| Compound | Space group | Case | Functional | Remark | Result | lab value |
|---|---|---|---|---|---|---|
| (11-20) Cd2Mg2S3Te surface | R3m | 4.2-Å-thick slab | HSE06 hybrid DFT | - | specific surface energy 0.3 J m⁻² | - |
| In6AlAs2Sb5 | Cm | neutral In vacancy (site 4 of 6), 42-atom cell | B3LYP | - | theoretical E_LUMO − E_HOMO 0.000 eV | - |
| magnesium zinc oxide (Mg2Zn3O5) | Cm | - | PBE0 | - | theoretical largest energy gap near the Fermi level 4.036 eV; theoretical E_LUMO − E_HOMO 4.036 eV | Zn0.6Mg0.4O (alloy, wurtzite, P63mc): optical gap 4.35 eV (film, 298 K, direct-gap plot, excitonic edge, barrier layer, optical transmittance) |
| Li6VSbO8 | P2 | - | LAK | doubtful | hole conductivity effective mass (directional harmonic mean) 1.895 m_0 | - |
| (100) AlIn2N2As surface | Imm2 | 9.2-Å-thick slab | r2SCAN meta-GGA | - | specific surface energy 1.0 J m⁻² | - |
| copper tantalum oxide (CuTa2O6) | P-1 | (001)-oriented surface, 11.9-Å-thick slab | rMS-RPBEl | not the ground state | IP 5.1 eV | - |
| (0001) intermetallic Ag3Sn surface | P63/mmc | 7.1-Å-thick slab | r2SCAN meta-GGA | - | specific surface energy 0.7 J m⁻² | - |
| (110) Ni2Zr2GeSb surface | I-42d | 6.3-Å-thick slab | HISS | - | theoretical band gap E_g 0.0 eV | - |
| titanium zinc nitride (Ti3ZnN) | Pm-3m | neutral antisite titanium on the zinc sublattice (Ti_Zn), periodic cell with 35 atoms | HSEsol | - | DOS within ~0.4 eV of E_F 0.480 states/eV per atom | - |
| Sn3TaSSe7 | P3m1 | niobium dopant on a tantalum site (Nb_Ta), site fraction 1/4 | r2SCAN+D3(BJ) | - | DOS within ~0.4 eV of E_F 0.198 states/eV per atom | - |
| gallium aluminum nitride (GaAl4N5) | Imm2 | - | BEEF-vdW | - | mean atomic volume 11 Å^3/atom | - |
| Y3RuAl3Sn2 | P-62m | (10-10) surface, 6.2 Å film | HSE03 | - | theoretical band gap E_g 0.0 eV | - |
| intermetallic Ti2WCu | P4/mmm | - | EAM (force field) | doubtful: it relaxed to a cell whose proportions differ from the given one's by over 8% | incompressibility 159 GPa | - |
| RbIF | - | (101) film, about 8 Å thick (on the ordered crystal's own axes) | HLE17 | - | IP 5.7 eV | - |
| GeSi8C | Cm | neutral antisite germanium on the silicon sublattice (Ge_Si) (site 3 of 8), 60-atom supercell, elemental reference states | DFT (PBEsol) | - | defect formation energy 0.1 eV | - |
| wurtzite InAs | - | mercury dopant on an indium site (Hg_In), site fraction 1/18 | r2SCAN meta-GGA | - | lattice parameter a 4.306 Å; c lattice constant 7.082 Å; mean distance between the dopant and its 4 nearest neighbours 2.639 Å; ΔV_atom/V_atom -0.146 % | - |
| LaPtGa2 | Cmcm | (100) surface, 8.7 Å film | optB88-vdW | - | vacuum work function 3.7 eV | - |
| indium gallium telluride (In3GaTe4) | R-3m | (11-20)-oriented surface, 4.3-Å-thick slab | DFT (PBEsol) | - | specific surface energy 0.2 J m⁻² | - |
| InGeTe3 | P-31m | - | rVV10 | - | polycrystalline shear modulus in the Voigt-Reuss-Hill approximation 13.11 GPa; isotropic Young's modulus in the Voigt–Reuss–Hill (VRH) scheme 33.85 GPa; elastic modulus C11 64.13 GPa; elastic modulus C12 23.33 GPa; elastic modulus C13 13.95 GPa; elastic modulus C33 31.43 GPa | - |
| Ti2PBi | P63/mmc | neutral P-on-Bi antisite, 32-atom cell | HSE06 hybrid DFT | - | DOS within ~0.4 eV of E_F 0.396 states/eV per atom | - |
| potassium lithium lutetium antimonide (KLi2LuSb2) | P-3m1 | - | r2SCAN+rVV10+SOC | doubtful: it includes the strain energy of another functional's geometry | enthalpy of formation -0.9 eV/atom | - |
| bismuth indium selenide (BiInSe3) | Pnma | (010)-oriented surface, 6.1-Å-thick slab | DFT (PBEsol) | - | IP 5.4 eV | - |
| intermetallic Sc2Pd2Pb | P4/mbm | neutral lead monovacancy (V_Pb), 30-atom supercell, elemental reference states | MS-PBEl | doubtful: it includes the strain energy of another functional's geometry | defect formation energy 2.2 eV | - |
| gallium niobium oxide (GaNbO4) | P2/c | (010)-oriented surface, 16.7-Å-thick slab | EV93 | - | IP 6.7 eV | - |